Calculated properties

Within r²SCAN, a (010) slab of Ni$_{5}$Ge (Cmmm, No. 65) (slab thickness = 10.4 Å) is found to have a ⟨d$_{NN}$⟩ of 2.435 angstrom, a slab thickness between the outermost nuclei of 8.556 angstrom and a smallest interatomic separation of 2.408 angstrom.

Within r²SCAN, a (001) slab of MnP-type NiSi (Pnma, No. 62) (slab thickness = 11.0 Å) is found to have a ⟨d$_{NN}$⟩ of 2.260 angstrom, a slab thickness between the outermost nuclei of 9.702 angstrom and a smallest interatomic separation of 2.232 angstrom.

A (110) slab of SrZrPd$_{2}$ (P4/mmm, No. 123) (slab thickness = 9.6 Å) was studied in r²SCAN, where its ⟨d$_{NN}$⟩ equals 2.817 angstrom, its slab thickness between the outermost nuclei equals 8.315 angstrom and its smallest interatomic separation equals 2.654 angstrom.

Within GGA-PBEsol, a (110) slab of MnFe$_{3}$Ni (I4mm, No. 107) (slab thickness = 3.9 Å) (remark: doubtful) is found to have a ⟨d$_{NN}$⟩ of 2.322 angstrom, a slab thickness between the outermost nuclei of 2.461 angstrom and a smallest interatomic separation of 2.293 angstrom.

A (001) slab of HfRhAs (Pnma, No. 62) (slab thickness = 11.3 Å) was studied in r²SCAN, where its ⟨d$_{NN}$⟩ equals 2.566 angstrom, its slab thickness between the outermost nuclei equals 9.898 angstrom and its smallest interatomic separation equals 2.449 angstrom.

Within r²SCAN, a (11$\bar{2}$0) slab of Ti$_{4}$AuAsN$_{2}$ (P$\bar{6}$m2, No. 187) (slab thickness = 6.1 Å) is found to have a ⟨d$_{NN}$⟩ of 2.138 angstrom, a slab thickness between the outermost nuclei of 5.591 angstrom and a smallest interatomic separation of 1.918 angstrom.

Within r²SCAN, the (101) surface of Rh4Ni (I4/mmm) (7.9 Å film) is found to have a ⟨d$_{NN}$⟩ of 2.524 angstrom, a slab thickness between the outermost nuclei of 7.118 angstrom and a smallest interatomic separation of 2.463 angstrom.

Within r²SCAN, a (10$\bar{1}$0) slab of Mn$_{2}$AlO$_{6}$ (P$\bar{3}$1m, No. 162) (slab thickness = 8.1 Å) is found to have a ⟨d$_{NN}$⟩ of 1.788 angstrom, a slab thickness between the outermost nuclei of 7.044 angstrom and a smallest interatomic separation of 1.741 angstrom.

The (100) face of tetragonal CeCu2Si2 (I4/mmm) (8.1 Å film) was studied in r²SCAN, where its ⟨d$_{NN}$⟩ equals 2.482 angstrom, its slab thickness between the outermost nuclei equals 6.216 angstrom and its smallest interatomic separation equals 2.315 angstrom.

Within r²SCAN, a (110) slab of full-Heusler TiRu$_{2}$Ge (slab thickness = 10.6 Å) is found to have a ⟨d$_{NN}$⟩ of 2.559 angstrom, a slab thickness between the outermost nuclei of 8.738 angstrom and a smallest interatomic separation of 2.488 angstrom.

A (110) slab of V$_{5}$RuFe$_{4}$ (P4/mmm, No. 123) (slab thickness = 8.1 Å) was studied in GGA-PBEsol, where its ⟨d$_{NN}$⟩ equals 2.376 angstrom, its slab thickness between the outermost nuclei equals 6.302 angstrom and its smallest interatomic separation equals 2.239 angstrom.

A (100) slab of Hf$_{4}$VN$_{4}$ (I4/m, No. 87) (slab thickness = 10.3 Å) was studied in GGA-PBEsol, where its ⟨d$_{NN}$⟩ equals 2.109 angstrom, its slab thickness between the outermost nuclei equals 9.790 angstrom and its smallest interatomic separation equals 1.934 angstrom.

A (001) surface slab of La$_{4}$GeSb (~9 Å thick, indexed on the ordered crystal's axes, outermost Sb replaced by P) was studied in GGA-PBEsol, where its ⟨d$_{NN}$⟩ equals 2.906 angstrom, its separation of the outermost nuclei along the surface normal equals 6.436 angstrom and its distance from a substituted site to the nearest host atom in the film equals 2.811 angstrom.

A (001) slab of Ca$_{2}$Pd$_{2}$Au$_{3}$ (C2/m, No. 12) (slab thickness = 6.4 Å) was studied in r²SCAN, where its ⟨d$_{NN}$⟩ equals 2.749 angstrom, its slab thickness between the outermost nuclei equals 5.671 angstrom and its smallest interatomic separation equals 2.712 angstrom.

Within GGA-PBEsol, a (11$\bar{2}$0) slab of Co$_{4}$PdNi (P$\bar{6}$m2, No. 187) (slab thickness = 5.1 Å) is found to have a ⟨d$_{NN}$⟩ of 2.373 angstrom, a slab thickness between the outermost nuclei of 4.262 angstrom and a smallest interatomic separation of 2.315 angstrom.

A (001) slab of Pd$_{6}$AgZn$_{2}$ (Fmmm, No. 69) (slab thickness = 12.0 Å) was studied in r²SCAN, where its ⟨d$_{NN}$⟩ equals 2.651 angstrom, its slab thickness between the outermost nuclei equals 10.29 angstrom and its smallest interatomic separation equals 2.645 angstrom.

A (001) slab of NbSn (Cmcm, No. 63) (slab thickness = 17.7 Å) was studied in r²SCAN, where its ⟨d$_{NN}$⟩ equals 2.777 angstrom, its slab thickness between the outermost nuclei equals 15.69 angstrom and its smallest interatomic separation equals 2.657 angstrom.

The (001) surface of LaIr4Ge6 (I-42m) (4.5 Å film) was studied in r²SCAN, where its ⟨d$_{NN}$⟩ equals 2.549 angstrom, its slab thickness between the outermost nuclei equals 3.807 angstrom and its smallest interatomic separation equals 2.500 angstrom.

Within GGA-PBEsol, a (001) surface slab of LiInF$_{3}$ (~13 Å thick, indexed on the ordered crystal's axes, outermost In replaced by Tl) is found to have a ⟨d$_{NN}$⟩ of 1.970 angstrom, a separation of the outermost nuclei along the surface normal of 12.71 angstrom and a distance from a substituted site to the nearest host atom in the film of 2.162 angstrom.

The (001) surface of VW4Si10 (Fmmm) (11.3 Å film) was studied in r²SCAN, where its ⟨d$_{NN}$⟩ equals 2.533 angstrom, its slab thickness between the outermost nuclei equals 9.105 angstrom and its smallest interatomic separation equals 2.504 angstrom.

A (110) surface slab of TaPd$_{2}$Zn (thickness of about 8 Å, with substitution of the outermost Pd by Rh) was studied in GGA-PBEsol, where its ⟨d$_{NN}$⟩ equals 2.645 angstrom, its separation of the outermost nuclei along the surface normal equals 6.123 angstrom and its distance from a substituted site to the nearest host atom in the film equals 2.643 angstrom.

Within r²SCAN, a (11$\bar{2}$0) slab of TiNb$_{3}$C$_{3}$ (R3m, No. 160) (slab thickness = 7.7 Å) is found to have a ⟨d$_{NN}$⟩ of 2.075 angstrom, a slab thickness between the outermost nuclei of 6.239 angstrom and a smallest interatomic separation of 1.988 angstrom.

Within r²SCAN, a (11$\bar{2}$0) slab of NiAgCu$_{2}$ (R3m, No. 160) (slab thickness = 3.9 Å) is found to have a ⟨d$_{NN}$⟩ of 2.447 angstrom, a slab thickness between the outermost nuclei of 2.965 angstrom and a smallest interatomic separation of 2.227 angstrom.

A (110) slab of V$_{2}$Pt$_{3}$ (I4/mmm, No. 139) (slab thickness = 7.6 Å) was studied in r²SCAN, where its ⟨d$_{NN}$⟩ equals 2.578 angstrom, its slab thickness between the outermost nuclei equals 5.758 angstrom and its smallest interatomic separation equals 2.526 angstrom.